Simulation summary

| crystal | symmetry | system | method | EA [eV] |
|---|---|---|---|---|
| rhombohedral ordered InP<sub>0.5</sub>As<sub>0.5</sub>(11-20) surface | No. 160 | film thickness 4.3 Å | GGA-PBE | 3.57 |